First-principles data

With RPBE ΔSCF on r2SCAN+rVV10 geometries, we obtain for a Ru atom (in O3Ru; bonded to 3 O, and to 2 Cu of the surface) of the adsorbed product of the step RuO4 → RuO3* + O* on adsorbate-free Cu (111) facet (areal coverage of 1.14 per square nanometer) (remark: its lab check passed, but had no case like this; its calibration, in a metal, may not carry over; the product may have lower forms; less sure for a transition metal in a compound) a Ru 3d5/2 BE (vs. EF, one-point calibration to experiment) of 281.10 eV.